When ZnBeSe2 (Pmn21) is calculated with the study of doping limits (r2SCAN+rVV10, against HSE06's band edges), the E_pin(p-type) − E_VBM is -0.83 eV and the n-type doping limit below the conduction band minimum is 1.02 eV.